Computed values

| compound | symmetry | system | method | remark | surface formation energy [J/m2] |
|---|---|---|---|---|---|
| (010) YSc$_2$Hf$_3$N$_6$ surface | C2/m, #12 | 9.6 Å thin film | r2SCAN+D3(BJ)+SOC | doubtful: it includes the strain energy of another functional's geometry | 3.5 |
| (100) BaAu$_2$P$_4$ surface | Fddd, #70 | 4.9 Å thin film | PET-OMAD-S (machine-learned potential) | - | 0.8 |
| (11$\bar{2}$0) SrGe$_2$ surface | R$\bar{3}$m, #166 | 4.1 Å thin film | optPBE-vdW | doubtful: it includes the strain energy of another functional's geometry | 0.7 |
| (11$\bar{2}$0) ordered Mg$_{0.5}$Cd$_{0.5}$S surface | R3m, #160 | 4.1 Å thin film | HSE06 | - | 0.4 |
| (010) Pb$_3$SeTe$_2$ surface | Pmmn, #59 | 12.7 Å thin film | PET-OMAD-S (machine-learned potential) | - | 0.2 |
| (100) AuSnBi$_2$ surface | Pmmn, #59 | 3.9 Å thin film | optB88-vdW | doubtful: it includes the strain energy of another functional's geometry | 0.4 |
| (100) AuAg$_4$In surface | C2/m, #12 | 4.3 Å thin film | r2SCAN+SOC | doubtful: it includes the strain energy of another functional's geometry | 1.0 |
| (10$\bar{1}$0) La$_4$AuAg$_2$Ga surface | R$\bar{3}$m, #166 | 6.1 Å thin film | PET-OMAD-S (machine-learned potential) | - | 0.8 |
| (010) Ba$_3$SiI$_2$ surface | Fddd, #70 | 10.4 Å thin film | PET-OMAD-S (machine-learned potential) | - | 0.2 |
| (110) ScZr$_5$Ru$_4$ surface | P4/mmm, #123 | 9.2 Å thin film | r2SCAN+rVV10 | - | 2.1 |
| (010) CaLa$_2$HfO$_6$ surface | P2$_1$/c, #14 | 6.0 Å thin film | GGA-PBEsol | - | 1.0 |
| (001) VMoRu surface | P4/nmm, #129 | 9.2 Å thin film | HSE06 | doubtful: it includes the strain energy of another functional's geometry | 2.0 |
| (010) Ag$_2$CdSiSSe$_3$ surface | Cm, #8 | 4.1 Å thin film | HSE06 | - | 0.3 |
| (001) Pd$_5$Ag$_2$ surface | C2/c, #15 | 10.7 Å thin film | LDA | doubtful: it includes the strain energy of another functional's geometry | 2.2 |
| (100) BaMgPtGe$_2$ surface | I$\bar{4}$m2, #119 | 4.4 Å thin film | HSE06 | doubtful: it includes the strain energy of another functional's geometry | 0.7 |
| (001) CrGe$_2$ surface | Pnma, #62 | 12.3 Å thin film | LDA | doubtful: it includes the strain energy of another functional's geometry | 2.3 |
| (311) L12 VRh$_3$ surface | - | 6.8 Å thin film | PET-MAD-S 1.6 (machine-learned potential) | - | 2.8 |
| (100) AgInS$_2$ surface | Pna2$_1$, #33 | 3.5 Å thin film | r²SCAN | - | 0.4 |
| LiAlSe2 (010) | Pna21, no. 33 | 16.5 Å slab | revTPSS | doubtful: it includes the strain energy of another functional's geometry | 0.5 |
| (100) Ba$_4$Bi$_2$O surface | I4mm, #107 | 5.2 Å thin film | GGA-PBEsol | - | 0.4 |
| (010) Ca$_3$Ga$_2$Ge$_4$ surface | C2/m, #12 | 6.1 Å thin film | HISS | doubtful: it includes the strain energy of another functional's geometry | 0.9 |
| (010) Ba$_2$IrO$_3$ surface | Immm, #71 | 6.0 Å thin film | r2SCAN+D3(BJ) | - | 1.5 |
| (100) HfAgGe$_2$ surface | P4/nmm, #129 | 7.7 Å thin film | GGA-PBEsol | - | 1.7 |
| (10$\bar{1}$0) Sc$_3$Cu$_3$SiGe$_2$ surface | P$\bar{6}$2m, #189 | 5.6 Å thin film | LDA | doubtful: it includes the strain energy of another functional's geometry | 2.0 |
| Zr2Ni3CuGa2 | P3m1 | (11-20) surface, 8.2 Å film | HSE06 | doubtful: it includes the strain energy of another functional's geometry | 2.0 |
| (010) PbSnSTe surface | P2$_1$/m, #11 | 4.3 Å thin film | LDA | doubtful: it includes the strain energy of another functional's geometry | 0.3 |
| (110) V$_4$CrCo surface | P4/mmm, #123 | 4.1 Å thin film | r2SCAN+rVV10 | - | 3.2 |
| (110) TiRu$_2$Al surface | P4/mmm, #123 | 8.5 Å thin film | r²SCAN | - | 2.6 |
| (100) NaNpCO$_5$ surface | Pmn2$_1$, #31 | 9.7 Å thin film | GGA-PBEsol | - | 0.9 |
| (100) matlockite-type BaFI surface | - | 11.5 Å thin film | AM05 | - | 0.3 |
| (100) RbCrI$_3$ surface | C2/m, #12 | 13.6 Å thin film | PET-OMat-S (machine-learned potential) | - | 0.1 |
| GdPt2Si2 | P4/nmm | (100) surface, 8.3 Å film | HSEsol | doubtful: it includes the strain energy of another functional's geometry | 1.6 |